formula, case, functional, remark, Hirshfeld magnetic moment of Ti [μ_B], net spin moment [μ_B]
single Ti atom on freestanding pristine monolayer 1T-TiS2, at its final position after adsorption, r2SCAN+rVV10, the spin state depends on the k-mesh, 1.10, 2.93